SiHCl₃ on Si(111) whose top Si atoms each carry one H (molecular adsorption, coverage 0.87 nm⁻²) was studied in r2SCAN+rVV10, where its net Bader charge of the adsorbate equals -0.01 e and its adsorption-induced vacuum level shift equals -0.26 eV. Rh(CH₃)F₅_ads on rhodium (111) was studied in rev-vdW-DF2 (remark: some starts fell apart, so it may be short-lived), where its net Bader charge of the adsorbate equals -1.22 e, its ΔWF on adsorption, 1.01 nm² per adsorbate equals 1.27 eV and its wavenumber of the stiffest harmonic adsorbate mode equals 3085 1/cm. Within rev-vdW-DF2, Ni(CH3N(CH3)CH2CHN(CH3)CH3) adsorbed on Ni-terminated δ-Ni2Si(100) (axes b < a < c) is found to have a net Bader charge of the adsorbate of 0.21 e, a ΔWF on adsorption, 1.05 nm² per adsorbate of -1.81 eV and a wavenumber of the stiffest harmonic adsorbate mode of 3042 1/cm. SiH2(NHtBu)2 adsorbed on 4H-SiC(0001), with one OH on each top Si atom (molecular adsorption, coverage 0.56 nm⁻²) was studied in r2SCAN+rVV10 (remark: an idealized termination), where its net Bader charge of the adsorbate equals 0.03 e and its adsorption-induced vacuum level shift equals -0.05 eV.